Computed values

We ran CCSD(T)//ωB97X-D3(BJ) on the gas-phase ion-pair dissociation e⁻ + IrCl2(NH2) → IrCl(NH2)⁺ + Cl⁻ + e⁻ (remark: not checked against measurements) and found that its 0 K thermochemical threshold energy is 8.42 eV. When the gas-phase dissociative ionization e⁻ + AlMe2(NCO) → AlMe(NCO)⁺ + CH3 + 2 e⁻ is calculated with PBE0-D3(BJ)//ωB97X-D3(BJ) (remark: not checked against measurements), the 0 K thermochemical threshold energy is 10.33 eV. When the reaction CH$_{2}$F$_{2}$(g) + e⁻ → CH$_{2}$F⁺(g) + F(g) + 2e⁻ is calculated with r²SCAN-D4//ωB97X-D3(BJ), the 0 K thermochemical threshold energy is 14.19 eV. We ran CCSD(T)//ωB97X-D3(BJ) on the BOCl + Cl⁻ channel of DEA to gaseous BOCl$_{2}$ (remark: not checked against measurements) and found that its 0 K thermochemical threshold energy is -2.56 eV. We ran ωB97M-V//ωB97X-D3(BJ) on the gas-phase dissociative electron attachment e⁻ + SnCl4(NCMe) → SnCl3(NCMe) + Cl⁻ (NCMe: acetonitrile) (remark: not checked against measurements) and found that its 0 K thermochemical threshold energy is -0.12 eV. When the gas-phase dissociative ionization e⁻ + GaMe(SiMe3) → GaMe + SiMe3⁺ + 2 e⁻ is calculated with ωB97M-V//ωB97X-D3(BJ) (remark: not checked against measurements), the 0 K thermochemical threshold energy is 7.27 eV. When the gas-phase dissociative electron attachment e⁻ + SiCpMe → SiMe + Cp⁻ is calculated with ωB97M-V//ωB97X-D3(BJ) (remark: not checked against measurements), the 0 K thermochemical threshold energy is 1.28 eV. When the gas-phase ion-pair formation e⁻ + B2Cl4 → BCl2⁺ + BCl2⁻ + e⁻ (parent molecule: diboron tetrachloride) is calculated with CCSD(T)//ωB97X-D3(BJ) (remark: not checked against measurements), the 0 K thermochemical threshold energy is 10.22 eV. We ran B2GP-PLYP-D3(BJ)//ωB97X-D3(BJ) on the gas-phase ion-pair formation e⁻ + SiEtF → SiEt⁺ + F⁻ + e⁻ (remark: not checked against measurements) and found that its 0 K thermochemical threshold energy is 9.66 eV. We ran PBE0-D3(BJ)//ωB97X-D3(BJ) on electron ionization of gaseous SnH$_{2}$(SiH$_{3}$) with neutral loss of SnH$_{2}$ to leave SiH$_{3}$⁺ and 2 free electrons (remark: not checked against measurements) and found that its 0 K thermochemical threshold energy is 10.02 eV. We ran CCSD(T)//ωB97X-D3(BJ) on the gas-phase dissociative ionization e⁻ + ReS3 → ReS2⁺ + S + 2 e⁻ (remark: not checked against measurements; some of this molecule's thresholds have a large triples correction; a ground state's spin is unsure) and found that its 0 K thermochemical threshold energy is 13.26 eV. We ran ωB97M-V//ωB97X-D3(BJ) on the gas-phase dissociative ionization e⁻ + Mg(OH)(OMe) → Mg(OMe)⁺ + OH + 2 e⁻ (remark: not checked against measurements) and found that its 0 K thermochemical threshold energy is 11.96 eV. When the gas-phase dissociative electron attachment e⁻ + SiCl2(NEtMe) → SiCl2 + NEtMe⁻ is calculated with CCSD(T)//ωB97X-D3(BJ) (remark: not checked against measurements), the 0 K thermochemical threshold energy is 1.65 eV. When the gas-phase dissociative ionization e⁻ + BBr3(thf) → BBr3⁺ + THF + 2 e⁻ (thf: tetrahydrofuran) is calculated with B2GP-PLYP-D3(BJ)//ωB97X-D3(BJ) (remark: not checked against measurements), the 0 K thermochemical threshold energy is 11.18 eV. When the gas-phase ion-pair formation e⁻ + c-C4HF7 → c-C4F7⁺ + H⁻ + e⁻ (parent molecule: heptafluorocyclobutane) is calculated with PBE0-D3(BJ)//ωB97X-D3(BJ) (remark: not checked against measurements), the 0 K thermochemical threshold energy is 13.61 eV. We ran B2GP-PLYP-D3(BJ)//ωB97X-D3(BJ) on dissociative electron capture by gaseous MoCl$_{5}$(NCO) to give MoCl$_{4}$(NCO)⁻ and atomic chlorine (remark: not checked against measurements) and found that its 0 K thermochemical threshold energy is -2.25 eV. When the gas-phase DI process e⁻ + RhO(OH)$_{2}$ → 2e⁻ + RhO(OH)⁺ + OH is calculated with PBE0-D3(BJ)//ωB97X-D3(BJ) (remark: not checked against measurements), the 0 K thermochemical threshold energy is 12.35 eV. We ran CCSD(T)//ωB97X-D3(BJ) on dissociative electron attachment to gas-phase MoCl(CO)3 yielding Mo(CO)3⁻ + Cl (remark: not checked against measurements) and found that its 0 K thermochemical threshold energy is 2.23 eV. When the gas-phase dissociative electron attachment e⁻ + NiCl2(OH2) → NiCl(OH2) + Cl⁻ is calculated with ωB97M-V//ωB97X-D3(BJ) (remark: not checked against measurements), the 0 K thermochemical threshold energy is -0.22 eV. We ran B2GP-PLYP-D3(BJ)//ωB97X-D3(BJ) on the gas-phase ion-pair formation e⁻ + SnMe2(tBu) → SnMe2⁻ + tBu⁺ + e⁻ (remark: not checked against measurements) and found that its 0 K thermochemical threshold energy is 7.28 eV. When the gas-phase dissociative electron attachment e⁻ + acnac → CH3C(O)CHC(CH3)N + CH3⁻ (parent molecule: the neutral radical of the 4-methylamino-3-penten-2-onato ligand) is calculated with r²SCAN-D4//ωB97X-D3(BJ) (remark: not checked against measurements), the 0 K thermochemical threshold energy is 2.91 eV. We ran PBE0-D3(BJ)//ωB97X-D3(BJ) on the gas-phase ion-pair formation e⁻ + triaz → CH3CHNNNCH(CH3)2⁺ + CH3⁻ + e⁻ (parent molecule: the neutral radical of the 1,3-diisopropyltriazenido ligand) (remark: not checked against measurements) and found that its 0 K thermochemical threshold energy is 9.29 eV. We ran CCSD(T)//ωB97X-D3(BJ) on electron ionization of gaseous IrF$_{3}$(NH$_{2}$) with neutral loss of IrF$_{3}$ to leave NH$_{2}$⁺ and 2 free electrons (remark: not checked against measurements) and found that its 0 K thermochemical threshold energy is 14.23 eV. When the gas-phase DEA channel PH$_{2}$(OH) + e⁻ → PH$_{2}$ + OH⁻ is calculated with ωB97M-V//ωB97X-D3(BJ) (remark: not checked against measurements), the 0 K thermochemical threshold energy is 2.11 eV. When the gas-phase dissociative ionization e⁻ + BCl2(Me-amd) → BCl2⁺ + Me-amd + 2 e⁻ (Me-amd: N,N'-dimethylacetamidinato) is calculated with B2GP-PLYP-D3(BJ)//ωB97X-D3(BJ) (remark: not checked against measurements), the 0 K thermochemical threshold energy is 12.71 eV. When the gas-phase dissociative electron attachment e⁻ + P(iPr)Cl2 → P(iPr)Cl⁻ + Cl is calculated with PBE0-D3(BJ)//ωB97X-D3(BJ) (remark: not checked against measurements), the 0 K thermochemical threshold energy is 2.33 eV. When the gas-phase dissociative ionization e⁻ + PMe3 → PMe2 + CH3⁺ + 2 e⁻ is calculated with PBE0-D3(BJ)//ωB97X-D3(BJ) (remark: not checked against measurements), the 0 K thermochemical threshold energy is 13.01 eV. We ran B2GP-PLYP-D3(BJ)//ωB97X-D3(BJ) on dissociative electron capture by gaseous SiHFBrI to give SiHBrI⁻ and atomic fluorine (remark: not checked against measurements) and found that its 0 K thermochemical threshold energy is 3.74 eV. When the electron-induced heterolysis InH$_{2}$(NH$_{2}$) → InH$_{2}$⁺ + NH$_{2}$⁻ in the gas phase is calculated with B2GP-PLYP-D3(BJ)//ωB97X-D3(BJ) (remark: not checked against measurements), the 0 K thermochemical threshold energy is 9.28 eV. When the gas-phase negative-ion formation process BN + e⁻ → B⁻ + N (parent molecule: boron mononitride) is calculated with B2GP-PLYP-D3(BJ)//ωB97X-D3(BJ) (remark: not checked against measurements), the 0 K thermochemical threshold energy is 4.26 eV. We ran PBE0-D3(BJ)//ωB97X-D3(BJ) on the gas-phase dissociative ionization e⁻ + 1-C4F8 → CF3CF2CFCF + F⁺ + 2 e⁻ (parent molecule: octafluoro-1-butene) and found that its 0 K thermochemical threshold energy is 22.76 eV. We ran r²SCAN-D4//ωB97X-D3(BJ) on the gas-phase dissociative electron attachment e⁻ + TaF4(NHtBu) → TaF4 + NHtBu⁻ (remark: not checked against measurements) and found that its 0 K thermochemical threshold energy is 3.28 eV.